Computed values

Crystal	System	Theory	Result
monoclinic (P21/c) Hf0.5Zr0.5O2	clamped to the polar phase's (001) plane at +3% biaxial strain, in its own lowest orientation, one quasi-random Hf16Zr16O64 cell	r2SCAN+rVV10	effective coordination number of Hf 6.7; mean bond length of Hf 2.132 Å; effective coordination number of Zr 6.6; mean bond length of Zr 2.144 Å; effective coordination number of O 3.4; mean bond length of O 2.141 Å
tetragonal (P42/nmc) HfO2	clamped to the polar phase's (111) plane at -1% biaxial strain, in its own lowest orientation	r2SCAN+rVV10	effective coordination number of Hf 6.6; mean bond length of Hf 2.136 Å; effective coordination number of O 3.3; mean bond length of O 2.136 Å